ωB97X-D3(BJ) run on the transition state of the gas-phase silylation TaCl5 + SiH4 → Ta(SiH3)Cl4 + HCl, singlet path finished: H-Cl distance (forming bond) = 1.36 Å, H-Cl Mayer bond order (forming bond) = 0.72
ωB97X-D3(BJ) run on the transition state of the gas-phase silylation InCl3 + SiH4 → In(SiH3)Cl2 + HCl, singlet path finished: H-Cl distance (forming bond) = 1.59 Å, H-Cl Mayer bond order (forming bond) = 0.45
ωB97X-D3(BJ) run on the transition state of the gas-phase protolysis SiCl(CH3)3 + N2H4 → Si(CH3)3(NHNH2) + HCl, singlet path finished: H-Cl distance (forming bond) = 2.42 Å, H-Cl Mayer bond order (forming bond) = 0.04
ωB97X-D3(BJ) run on transition state of the gas-phase reaction HfCpCl3 + Si(OH)2(OSiH3)2 → Hf(OSi(OH)(OSiH3)2)CpCl2 + HCl, singlet path; second reactant: a molecular model of a geminal silanol; surface modeled: silica finished: H-Cl distance (forming bond) = 1.38 Å, H-Cl Mayer bond order (forming bond) = 0.74
ωB97X-D3(BJ) run on prereaction adduct in the vapor-phase silylation NiCl₂ + SiH₄ → Ni(SiH₃)Cl + HCl, triplet spin state finished: H-Cl distance (bond that the reaction forms) = 2.95 Å, H-Cl Mayer bond order (bond that the reaction forms) = 0.00
ωB97X-D3(BJ) run on the transition state of the gas-phase protolysis MoCl4 + (CH3)2NNH2 → Mo(CH3N(CH3)NH)Cl3 + HCl, triplet path finished: H-Cl distance (forming bond) = 1.36 Å, H-Cl Mayer bond order (forming bond) = 0.79
ωB97X-D3(BJ) run on reactant adduct in the vapor-phase protolysis step ScCl₃ + CH₃OH → Sc(CH₃O)Cl₂ + HCl, total electron spin 0 finished: H-Cl distance (bond that the reaction forms) = 3.19 Å, H-Cl Mayer bond order (bond that the reaction forms) = 0.00
ωB97X-D3(BJ) run on reactant complex of the gas-phase protolysis WOCl4 + (CH3)2NNH2 → WO(CH3N(CH3)NH)Cl3 + HCl, total electron spin 0 finished: H-Cl distance (bond that the reaction forms) = 2.63 Å, H-Cl Mayer bond order (bond that the reaction forms) = 0.00
ωB97X-D3(BJ) run on gas-phase protolysis transition state [RhCl(CO)₂···(CH₃)₂NNH₂]‡ leading to Rh(CH₃N(CH₃)NH)(CO)₂ + HCl, on the singlet potential energy surface finished: H-Cl distance (forming bond) = 1.79 Å, H-Cl Mayer bond order (forming bond) = 0.41
ωB97X-D3(BJ) run on the transition state of the gas-phase reaction HfCl4 + C6H5OH → Hf(OC6H5)Cl3 + HCl, singlet path; second reactant: a molecular model of a phenolic hydroxyl; surface modeled: an oxidised carbon mask, or a resist finished: H-Cl distance (forming bond) = 1.43 Å, H-Cl Mayer bond order (forming bond) = 0.68
ωB97X-V run on first-order saddle point along the gas-phase silylation pathway from MoOCl₄ + SiHCl₃ to MoO(SiCl₃)Cl₃ + HCl, on the singlet potential energy surface finished: H-Cl distance (forming bond) = 1.67 Å, H-Cl Mayer bond order (forming bond) = 0.32
ωB97X-D3(BJ) run on transition state of the gas-phase reaction HfCp2Cl2 + B(OH)(OSiH3)2 → Hf(OB(OSiH3)2)Cp2Cl + HCl, singlet path; second reactant: a molecular model of boron's hydroxyl; surface modeled: silica finished: H-Cl distance (forming bond) = 1.60 Å, H-Cl Mayer bond order (forming bond) = 0.48